Computed values

We ran ωB97M-V//ωB97X-D3(BJ) on gaseous ScCl3(PMe3) (name: trichloro(trimethylphosphine)scandium) and found that its r.m.s. radius of the orbital that loses an electron on vertical ionisation is 2.1 angstrom.